{"compound": "hydroxylated α-cristobalite SiO2(101) with 4.9 single silanols per nm²", "system": "reaction O-WCl4* + N2H4 → O-WCl3(NHNH2)* + HCl (co-reactant's ligand exchange; following O-H* + WCl5 → O-WCl4* + HCl; the grafted W is bonded to one O and one OH of the surface), 1.63 nm² cell", "method": "r2SCAN+rVV10", "remark": "not checked against measurements", "adsorption energy of the reactant before it reacts (negative values mean binding) [eV]": -1.81, "reaction energy ΔE, separated reactants → separated products, at the most favorable site found [eV]": -0.44}